We ran B2GP-PLYP-D3(BJ)//ωB97X-D3(BJ) on gaseous Se(iPr)2 (name: diisopropylselenium) (remark: not checked against measurements; the ion is at best metastable) and found that its EA_ad (anion is a loosely bound fragment complex) is -0.48 eV and its anion VDE (anion is a weakly bound complex of fragments) is 1.99 eV.